Simulation summary

pair of neutral Na and Rh atoms in vacuum, lowest potential curve found, separated-atom asymptote set to zero by scalar-relativistic CCSD(T) (remark: not checked against measurements) -> interaction energy at a separation of 1.3 Å 19.98 eV, interaction energy at a separation of 1.4 Å 12.59 eV, interaction energy at a separation of 1.5 Å 8.069 eV, interaction energy at a separation of 1.6 Å 5.349 eV, interaction energy at a separation of 1.8 Å 1.892 eV, interaction energy at a separation of 2 Å 0.190 eV
O vacancy near the SiO2/4H-SiC(1-100) interface, 2-coordinated site (all Si) in amorphous SiO2, 4.6 Å away from interface 2 by HSE (remark: one site in one model; this method missed its lab check) -> Fermi contact coupling of 29Si at the atom carrying the most spin, charge state -1 -1226.4 MHz
Ni_i in amorphous Al2O3, charge state q = 0, lowest-energy site per supercell, averaged over supercells by PBEsol on r2SCAN geometries (remark: not checked against measurements; a learned potential made the glass) -> solution energy referenced to bulk Ni 2.30 eV, solution energy relative to an isolated Ni atom -3.16 eV
monoclinic HfO2 in P21/c, Ti on Hf's site, in its lowest form at each charge by HSE (remark: the supercell may bias an open shell's anisotropy; not checked against measurements) -> linear strain dependence of the formation energy under in-plane biaxial tension on (001), defect charge +1, Fermi level pinned at the valence band edge 102 meV/%, dE_f/dε (uniaxial stress ∥ [100], tensile ε > 0, q = +1, E_F = E_VBM) 45 meV/%
low-density amorphous structure of InGaZnO4 at 5.24 grams per cubic centimetre, Ga atom (bonded to 4 O; 3.22 Å from the defect) at an O vacancy holding two H (charge 0; as two H on metals; the missing O was bonded to 2 In and 2 Zn; nearest metals In at 1.9 Å, In at 2.2 Å, Zn at 2.3 Å, Zn at 2.3 Å and Ga at 3.4 Å) by r²SCAN (remark: not checked against measurements; a learned potential made the glass; with the core hole its sign may differ) -> initial-state ΔBE(Ga 1s) vs. the Ga mean in the defect-free film 0.06 eV, Ga 1s binding energy shift without final-state effects, relative to the same atom in the absence of the defect 0.26 eV
Zr vacancy defect on the CrB-type ZrSi(001) surface terminated by both Si and Zr atoms, bulk-truncated surface by r²SCAN (remark: not checked against measurements; a lower path may exist; uses lower magnetic states in which it wasn't relaxed; this ideal face wouldn't be stable in equilibrium) -> attempt frequency ν_0 (Vineyard) across [100] 68 THz, modulus of the imaginary normal-mode frequency at the saddle-point configuration, across [100] 2.4 THz
Nb in Im-3m, freestanding 0.66-nm-thick (100)-oriented thin film, 4-atomic-layer-thick film by RPBE on rescaled r2SCAN geometries (remark: functionals differ widely on its moments) -> Fermi-level DOS per atom 1.57 states/(eV atom)
3C-SiC in F-43m, B on Si's site, charge -1, no free-carrier scattering by r2SCAN + T-matrix and Boltzmann transport (remark: this method missed its lab check on dopants that give free carriers; the defect's scattering is probably a little low) -> lattice heat conductivity for 1 × 10¹⁷ defects per cubic centimetre at 300 K 505 W m-1 K-1, lattice thermal conductivity (LTC) with 1 × 10^18 defects/cm^3 at T = 300 K 504 W m-1 K-1, phonon contribution to the thermal conductivity at 300 K with 1 × 10¹⁹ defects per cm³ 492 W m-1 K-1, κ_latt(300 K) at a defect concentration of 1×10²⁰ cm⁻³ 417 W m-1 K-1, κ_L at 300 K with 1 × 10²¹ defects/cm³ 250 W m-1 K-1